An O atom (neighbours Ga at 1.84 Å (which has 5 O), In at 2.10 Å (5 O), In at 2.15 Å (6 O)) in amorphous InGaZnO4 of low density (5.53 g/cm³) (defect-free, quenched sample 2, 1 eV broadening, energy scale calibrated to ZnO's measured peak) was studied in LAK with a full core hole on r2SCAN geometries (remark: such values missed their lab check; a learned potential made the glass), where its 5th peak energy in O K-XANES (of 5 peaks) equals 547.0 eV.